DFT results

1. La2AmO5 (C2/c, #15): DFT-r2SCAN magnitude of the Am spin magnetic moment with spin-orbit coupling 4.33 μB, total spin mag. moment incl. SO coupling 4.84 μB per formula unit
2. Co2PdPt8 (C2/m, #12): DFT-r2SCAN magnitude of the Co spin magnetic moment with spin-orbit coupling 2.27 μB, magnitude of the Pd spin magnetic moment with spin-orbit coupling 0.15 μB, magnitude of the Pt spin magnetic moment with spin-orbit coupling 0.24 μB, total spin mag. moment incl. SO coupling 6.36 μB per formula unit